Simulation summary

compound & space group & system & method & remark & energy of formation [eV] \\
\hline
Ga2BN3 & Imm2 & neutral N vacancy (next to 1 B), 30-atom cell, from the pure elements & r2SCAN+D3(BJ) & doubtful: it includes the strain energy of another functional's geometry & 3.79 \\
MgCu₆Si₂ & P4/mmm & neutral Mg self-interstitial (Mgᵢ), 36-atom cell, μi = μi(pure element) & MACE-MPA-0 (machine-learned potential) & - & 0.15 \\
Sc₂Bi₃SbTe₉ & P1 & neutral Bi vacancy (VBi) (site 1 of 3), 30-atom cell, μi = μi(pure element) & r2SCAN+D3(BJ)-ATM & - & 2.08 \\
Ag₆TaNbS₈ & P4̄m2 & neutral Ag vacancy (VAg) (site 2 of 3), 32-atom cell, μi = μi(pure element) & PBEsol & - & 1.04 \\
Ba₅Bi₃O & Fmmm & neutral O vacancy (VO), 36-atom cell, μi = μi(pure element) & MACE-MPA-0 (machine-learned potential) & doubtful & 5.18 \\
InGa₃Sb₄ & R3m & neutral In vacancy (VIn) (site 2 of 2), 48-atom cell, μi = μi(pure element) & r2SCAN & doubtful & 1.99 \\
Cd₄SnSe₅ & C2/m & neutral Cd vacancy (VCd) (site 1 of 2), 30-atom cell, μi = μi(pure element) & r2SCAN & - & 1.32 \\
SrAu₃Sn₂ & P1̄ & neutral Au vacancy (VAu) (12-fold site), 24-atom cell, μi = μi(pure element) & PET-OMat-S (machine-learned potential) & - & 0.31 \\
Na2SiTeO6 & R3 & neutral Si-on-Te antisite, 40-atom cell, from the pure elements & TM & doubtful: it includes the strain energy of another functional's geometry & -0.87 \\
La₂Ni₄AgP₃ & P4̄m2 & neutral Ni self-interstitial (Niᵢ), 30-atom cell, μi = μi(pure element) & BLYP & doubtful: it includes the strain energy of another functional's geometry & 2.12 \\
Ga₄TeSe₃ & P2₁/m & neutral Ga vacancy (VGa) (site 1 of 4), 32-atom cell, μi = μi(pure element) & MACE-MPA-0+D3(BJ) (machine-learned potential) & - & 2.16 \\
Ba₅Sr₄Ca₄ & P1̄ & neutral Ba self-interstitial (Baᵢ), 26-atom cell, μi = μi(pure element) & HSE06 & doubtful: it includes the strain energy of another functional's geometry & 0.85 \\
Hf4InGeN2 & P-6m2 & neutral N vacancy, 32-atom cell, from the pure elements & r2SCAN & - & 4.29 \\
LiYPo2 & R-3m & neutral Y vacancy, 28-atom cell, from the pure elements & AM05 & doubtful & 4.66 \\
TiMoAl₄ & I4̄m2 & neutral Mo vacancy (VMo), 48-atom cell, μi = μi(pure element) & r2SCAN & - & 0.51 \\
InAl₄P₄As & Imm2 & neutral P vacancy (VP) (site 2 of 4), 30-atom cell, μi = μi(pure element) & PET-OMat-S (machine-learned potential) & - & 3.87 \\
Ga₆AlN₇ & Cm & neutral N vacancy (VN) (site 5 of 7), 28-atom cell, μi = μi(pure element) & PBEsol & - & 3.67 \\
Nb₅Mo₅Si₆ & P1 & neutral Si vacancy (VSi) (site 4 of 5), 32-atom cell, μi = μi(pure element) & r2SCAN+SOC & doubtful: it includes the strain energy of another functional's geometry & 3.68 \\
Ta₂NbW₃ & Cmmm & neutral Ta on the Nb site (TaNb), 36-atom cell, μi = μi(pure element) & LDA & doubtful: it includes the strain energy of another functional's geometry & -0.11 \\
Zr₅Ti₃N₈ & P2/m & neutral interstitial H (Hᵢ), 32-atom cell, μi = μi(pure element) & r2SCAN & - & 1.59 \\
LaYRh₄Si₄ & P4/mmm & neutral Y vacancy (VY), 40-atom cell, μi = μi(pure element) & HSE06 & doubtful: it includes the strain energy of another functional's geometry & 4.82 \\
Pt₂NiGa & P4/mmm & neutral Pt on the Ga site (PtGa), 32-atom cell, μi = μi(pure element) & LDA & doubtful: it includes the strain energy of another functional's geometry & 1.95 \\
MnCr₂GeSe₆ & R3 & neutral interstitial Xe (Xeᵢ), 30-atom cell, μi = μi(pure element) & r2SCAN+rVV10 & doubtful: it includes the strain energy of another functional's geometry & 4.32 \\
Cd₅ZnS₂Te₄ & Pm & neutral Zn self-interstitial (Znᵢ), 24-atom cell, μi = μi(pure element) & LDA & doubtful: it includes the strain energy of another functional's geometry & 1.72 \\